Crystal & System & Method & Remark & C_Q(¹¹⁵In) [MHz] \\
\hline
a-InGaZnO$_4$ (low density, 4.75 g/cc) & In atom (bonded to 5 O; 2.65 Å from the defect) at an O vacancy holding two H (charge 0; as two H on metals; the missing O was bonded to 1 Ga and 2 Zn; nearest metals Ga at 1.8 Å, Zn at 2.0 Å, Zn at 2.8 Å, In at 2.9 Å and Ga at 3.7 Å) & LAK on r2SCAN geometries & such values missed their lab check, which had only other elements; a learned potential made the glass & -151 \\